{"formula": "NiSi (010) surface", "sg": "Pmmn", "case": "14.7 Å film", "xc": "MACE-MPA-0 (machine-learned potential)", "remark": "doubtful", "E_surf [J/m^2]": 1.66}